Simulation summary

With r2SCAN+rVV10, we obtain for a free-standing (101) film of 4 cation layers cut from polar orthorhombic (Pca21) HfO2 (polar axis c, 1×2 cell, with 1 × (O²⁻ added on the positive face and O²⁻ taken off on the negative face) per 73 Å² cell) (remark: not checked against measurements; it may have no barrier to the lower form; only metastable) a mean Bader charge of the cations in cation layer 1 from the face the polarization points toward of 2.56 e, a mean Bader charge of the cations in cation layer 2 from the face the polarization points toward of 2.63 e, a mean Bader charge of the cations in cation layer 3 from the face the polarization points toward of 2.65 e and a mean Bader charge of the cations in cation layer 4 from the face the polarization points toward of 2.59 e.
Calculations on a free-standing (010) slab of monoclinic (P21/c) Hf$_{0.5}$Zr$_{0.5}$O$_{2}$ with 6 cation layers (ordering: alternating Hf/Zr planes, added O (as peroxide): 2 per face per cell, cell area: 27 Å²) with r2SCAN+rVV10 (remark: not checked against measurements) yield a mean cation Bader charge Q$_{B}$ in cation layer 1 from the surface, averaged over the upper and lower faces of 2.64 e, a mean cation Bader charge Q$_{B}$ in cation layer 2 from the surface, averaged over the upper and lower faces of 2.66 e and a mean cation Bader charge Q$_{B}$ in cation layer 3 from the surface, averaged over the upper and lower faces of 2.66 e.
With r2SCAN+rVV10, we obtain for a free-standing (011) slab of polar orthorhombic (Pca21) ZrO$_{2}$ with 12 cation layers (P$_{s}$ along c, 1 × (OH⁻ on the + face, H⁺ on the − face) adsorbed per cell of area 38 Å²) (remark: not checked against measurements) a mean Bader charge of the cations in cation layer 1 from the face the polarization points toward of 2.63 e, a mean Bader charge of the cations in cation layer 2 from the face the polarization points toward of 2.66 e, a mean Bader charge of the cations in cation layer 3 from the face the polarization points toward of 2.67 e, a mean Bader charge of the cations in cation layer 4 from the face the polarization points toward of 2.67 e, a mean Bader charge of the cations in cation layer 5 from the face the polarization points toward of 2.68 e and a mean Bader charge of the cations in cation layer 6 from the face the polarization points toward of 2.68 e.
Calculations on a free-standing slab model of the anatase (I41/amd) TiO$_{2}$ (101) surface containing 4 cation layers (2 by 1 cell, top and bottom faces each with 2 × (O removed, NH put in its place) per 39 Å² cell) with r2SCAN+rVV10 (remark: not checked against measurements) yield a mean cation Bader charge Q$_{B}$ in cation layer 1 from the surface, averaged over the upper and lower faces of 2.26 e and a mean cation Bader charge Q$_{B}$ in cation layer 2 from the surface, averaged over the upper and lower faces of 2.34 e.
With r2SCAN+rVV10, we obtain for an isolated slab of 10 cation layers cleaved from bulk α-Al$_{2}$O$_{3}$ (corundum, R-3c) along the (01-12) plane (clean slab, indexed to a 4.8 × 4.8 × 13.0 Å bulk cell) (remark: not checked against measurements) a mean cation Bader charge Q$_{B}$ in cation layer 1 from the surface, averaged over the upper and lower faces of 2.50 e, a mean cation Bader charge Q$_{B}$ in cation layer 2 from the surface, averaged over the upper and lower faces of 2.51 e, a mean cation Bader charge Q$_{B}$ in cation layer 3 from the surface, averaged over the upper and lower faces of 2.52 e, a mean cation Bader charge Q$_{B}$ in cation layer 4 from the surface, averaged over the upper and lower faces of 2.52 e and a mean cation Bader charge Q$_{B}$ in cation layer 5 from the surface, averaged over the upper and lower faces of 2.52 e.